In4AlAs5 [Imm2] by DFT (LDA) (remark: doubtful: it includes the strain energy of another functional's geometry) -> enthalpy of formation -0.3 eV atom⁻¹
Co2GaGe [Fm-3m], +3% biaxial strain in the (001) plane by MACE-MPA-0 (machine-learned potential) -> lowest optical phonon frequency at Γ (imaginary shown as negative) 127.5 1/cm
ScLiZnAl [F-43m, No. 216] by DFT-r2SCAN (remark: without LO-TO splitting) -> ω<sub>max</sub>(Γ) 410 1/cm
LuTaO4 [I41/a] by DFT-r2SCAN -> volumetric mass density 9.804 g/cm³, nearest-neighbor distance averaged over all atoms 1.948 Å, lattice parameter a 5.134 Å, c lattice constant 10.79 Å, average distance from the Ta site to its 4 nearest neighbors 1.880 Å [experiment: LuTaO4 (phase not stated): density 9.75 g/cm³]
Li<sub>2</sub>Ca<sub>4</sub>PNSe<sub>2</sub> [I4/mmm, No. 139] by vdW-DF -> calculated VBM–CBM gap 1.3 eV
ordered Sc<sub>0.25</sub>In<sub>0.75</sub>N [P-43m, No. 215] by DFT-PBEsol -> mean atomic volume 15 Å³/atom
TiRh<sub>2</sub>Li [P4/mmm, No. 123], using the TiRh<sub>2</sub>Zn cell parameters by DFT-r2SCAN (remark: doubtful) -> ρλ along the c-axis 9.378 10⁻¹⁶ Ω m²
MgAgPdAu [Pmmm, No. 47] by DFT-r2SCAN -> electrical resistivity at 300 K 4 μΩ·cm